Formula, System, Theory, Remark, Electron affinity [eV]
ScSbSe₂Te, "sheet, two monolayers in the same orientation, tellurium above antimony", r2SCAN, doubtful: the smearing may have much effect on the result, 3.81
BiSbTe₃, "sheet, bilayer, one layer rotated by 180°, Te over deeper-lying Te", r2SCAN, doubtful, 4.21
MoS₂, sheet, HSE06, -, 4.01
BiSbSe₃, sheet, HSE06, doubtful, 4.88
HfSe₂, "sheet, bilayer, parallel stacking, Se over Se", LDA, -, 5.34
ZrS₂, "sheet, untwisted bilayer, S over a subsurface S site of the other layer", PBE, -, 5.45
Zn₂PBr, "sheet, double layer, interlayer rotation 180°, Br at the Zn top site", r2SCAN, -, 3.81
Bi₂SeTe₂, sheet, PBE+D3(BJ), -, 4.44
Sb₂Se₃, "sheet, untwisted bilayer, Se over a subsurface Se site of the other layer", optB88-vdW, -, 5.20
ordered InSe₀.₅S₀.₅, "sheet, double layer, interlayer rotation 180°, S at the In top site", r²SCAN+D3(BJ), doubtful, 4.34
PtSSe, "sheet, bilayer, 180° twist, Se on top of Se", r2SCAN, doubtful, 5.29
SnZnSe₂, "sheet, bilayer, parallel stacking, Se over Se", HSE03, doubtful, 5.63
MoSe₂, "sheet, bilayer, parallel stacking, Se over Se", PBE+SOC, -, 3.84
WSSe, "sheet, two layers, turned 180°, S over a hollow", HSE06, doubtful, 3.13
ordered GaSe₀.₅S₀.₅, "sheet, bilayer, 0° twist, S at the hollow site", r²SCAN+rVV10, doubtful, 3.69
BeSiCS, "sheet, two monolayers in the same orientation, sulfur above beryllium", PBE+D3, doubtful, 4.77
PbI₂, sheet, SCAN, -, 3.81
BiSbSeTe₂, "sheet, bilayer, 180° twist, Te on top of Te", HSE06@PBE, doubtful, 4.78
ZrSeTe, "sheet, two layers, parallel, Te over a hollow", PBE+D3(BJ), doubtful, 5.16
SnBiSbS₄, "sheet, bilayer, one layer rotated by 180°, S over deeper-lying S", LDA, doubtful, 5.41
ordered In₀.₅Ga₀.₅S, "sheet, bilayer, parallel stacking, S over S", r²SCAN+D3(BJ), doubtful, 4.72
MgI₂, sheet, PBE+D3(BJ), -, 2.71
BiSbSTe2, sheet, r²SCAN+rVV10, doubtful, 4.90
GaSe, "sheet, two layers, turned 180°, Se over Se", r2SCAN, -, 3.70
InSe, "sheet, bilayer, 0° twist, Se at the hollow site", LDA, -, 4.70
SnS₂, sheet, PBE, -, 5.19
VTe₂, "sheet, bilayer, 180° twist, Te on top of Te", rev-vdW-DF2, -, 5.18
InGaTe2, sheet, PBEsol+D3(BJ), doubtful, 3.74
InS, "sheet, bilayer, 180° twist, S on top of S", HSE06, -, 4.28
GeBiSbTe₄, "sheet, bilayer, one layer rotated by 180°, Te over deeper-lying Te", rev-vdW-DF2, doubtful, 5.35
BiSbS₃, "sheet, bilayer, 180° twist, S on top of S", PBE+D3(BJ), doubtful, 5.27
MoTe₂, sheet, vdW-DF-cx, -, 3.88